Q: What does r2SCAN+rVV10 give for tetragonal GaNiMn2 in No. 119?
A: The formation energy from the elements is -0.3 eV atom⁻¹.

Task: estimate the r2SCAN+rVV10 result for TcO4Se in No. 11.
Answer: formation energy from the elements -1.1 eV atom⁻¹